DFT results

We ran r²SCAN on the (100) surface of rock-salt CaS (Fm-3m) and found that its valence band maximum below the vacuum level is 5.1 eV.

We ran r²SCAN on Ir4Be3Zn2 (I4/mmm) and found that its net magnetic moment μ is 0.0 μB per atom.

We ran r²SCAN on KNaNiP2 (Fmmm) and found that its net magnetic moment μ is 0.0 μB per atom.

We ran r²SCAN on pyrochlore La2Ir2O7 (110) and found that its surface energy γ is 1.2 J/m².

When ScNi3 (10-17) (R-3m) is calculated with r²SCAN, the workfunction is 4.2 eV.

When NiPt2P6 (P-3) is calculated with HSE, the theoretical Eg (direct) is 0.95 eV and the theoretical electronic band gap Eg with SOC included is 0.23 eV.

When MgTaRuIr (110) (F-43m) is calculated with r²SCAN, the surface energy γ is 2.6 J/m².

When Ag8Al7TcF32 (P-1) is calculated with r²SCAN, the density ρ is 4.87 g/cm3 and the cohesive energy is 4.55 eV per atom.

We ran r²SCAN on ScTi6C3O6 (2-1-12) (P-31m) and found that its workfunction is 3.4 eV.

We ran r²SCAN on CaCdHf2O6 (011) (Pmc21) and found that its surface energy γ is 1.4 J/m².

We ran derived from the study of a defect (r2SCAN, against HSE06's band edges), and from the study of self-trapping (r2SCAN, with the carrier's self-interaction removed) on a H interstitial defect in BaSi3O7 (P21/c) and found that its hole-to-proton replacement energy is -1.43 eV.

When Sc2Mg3Si3 (0001) (P63/mcm) is calculated with r²SCAN, the workfunction is 3.1 eV.

When Mg3Ag5 (P-4m2) is calculated with DFT-LDA, the formation energy from the elements is -0.2 eV per atom.

When Ga3Al4SbAs6 (11-3) (C2) is calculated with r²SCAN, the surface energy γ is 0.8 J/m².

When Sc2Hf7N10 (C2/m) is calculated with r²SCAN, the formation energy from the elements is -2.0 eV per atom.

We ran r2SCAN+rVV10 on antiperovskite Mg3SbN and found that its rigidity modulus is 70 GPa and its Young's modulus is 166 GPa.

We ran r2SCAN+rVV10 on defect chalcopyrite mercury gallium sulfide (I-4) and found that its net magnetic moment μ is 0.0 μB per atom.

When the (10-14) surface of LaPaB4C2 (R-3m) is calculated with r²SCAN, the surface energy γ is 1.6 J/m².

When TaW2Pt (P4/nmm) is calculated with revTPSS, the volume is 16 Å³ per atom.

When FeNiPt2 (P4/mmm) is calculated with r²SCAN, the net magnetic moment μ is 1.3 μB per atom.

We ran r²SCAN on CaTbPd2P2 (P63/mmc) and found that its formation energy from the elements is -1.3 eV per atom.

When Cu3AuTiTe4 (P-43m) is calculated with r2SCANh, the net magnetic moment μ is 0.0 μB per atom.

We ran GGA-PBEsol on Ni12Si3Sb (Im-3m) and found that its formation energy from the elements is -0.4 eV per atom.

When TaO(AsO4) (P41212) is calculated with r²SCAN, the volume is 16 Å³ per atom.

When Pt2In3 (P-3m1) is calculated with r²SCAN, the density ρ is 12.13 g/cm3, the energy above the lowest-energy combination of other phases is 14 meV per atom, the cohesive energy is 4.31 eV per atom and the density of states at the Fermi energy is 0.21 per eV per atom.

We ran r2SCAN+rVV10 on CaGaSbO (R3m) and found that its volume is 21 Å³ per atom.

When BaCO3·H2O (Ama2) is calculated with r2SCAN+rVV10, the net magnetic moment μ is 0.0 μB per atom.

When ordered Mg0.125Cd0.875Te0.0625S0.9375 (001) (P4/mmm) is calculated with r²SCAN, the surface energy γ is 0.3 J/m².

When W33C46 (P321) is calculated with r²SCAN, the net magnetic moment μ is 0.0 μB per atom.

When Ti3VO6 (R3) is calculated with SCAN, the volume is 10 Å³ per atom.

We ran GGA-PBEsol on SrIrSi4 (Pmma) and found that its volume is 18 Å³ per atom.

We ran r2SCAN+rVV10 on CsHf6Si10Te2 (P-4m2) and found that its formation energy from the elements is -0.7 eV per atom.